Computed values

Within DFT (r2SCAN), In dopant on the Ga sublattice at the P-core Lomer dislocation (pure edge) in cubic GaP (gallium monophosphide) [F-43m] (Burgers vector 1/2⟨110⟩, line along ⟨110⟩, glide plane (001), core structure: 5/7 ring, one defect per 15.4 Å of line) (remark: the crystal between the cell's cores is strongly sheared) is found to have an In nearest-neighbour distance at the dislocation core (q = 0) of 2.56 Å, a Löwdin charge on In at the dislocation core in charge state 0 of 0.33 e, a distance of the lowest-energy site from the dislocation core centre, charge state 0 of 3.4 Å and an excess Voronoi cell volume in the defect-free core at its preferred segregation site (charge state 0) of 18.0 %.

Within DFT (r2SCAN), In on Al's site at the perfect basal screw dislocation in AlN [P63mc] (Burgers vector 1/3⟨11-20⟩, line along ⟨11-20⟩, core structure: shuffle set, in the middle of a six-membered ring, one defect per 12.4 Å of line) is found to have a nearest-neighbor distance of In in bulk, q = 0 of 2.09 Å, a Lowdin charge of In, bulk defect in charge state 0 of 0.98 e and a relaxation volume Ω_rel in the bulk for charge state 0 of 8.9 Å3.